{"compound": "Re5Ga", "space_group": "Cmmm", "method": "PBEsol", "D(E) averaged from about 0.2 eV below to about 0.2 eV above EF [states/eV per atom]": 0.955, "Hill shear modulus [GPa]": 78.52, "VRH Young's modulus [GPa]": 217.9, "Poisson's ratio (Hill)": 0.387, "longitudinal acoustic velocity (polycrystalline average) [km/s]": 4.731, "polycrystalline transverse sound velocity [km/s]": 2.029}